Simulation summary

Crystal	Functional	Remark	Energy barrier for the surface reaction from the adsorbed initial state [eV]
elementary step CC(O)CCO* + * → CC(C)O* + CO* on Ir(100)	rev-vdW-DF2	this method missed its lab check	0.42